Computed values

At the DFT-r2SCAN level, Al3PtNb2 [P63/mmc] shows an absorptive part ε2 of the interband dielectric function averaged from 800 to 2500 nm of 43.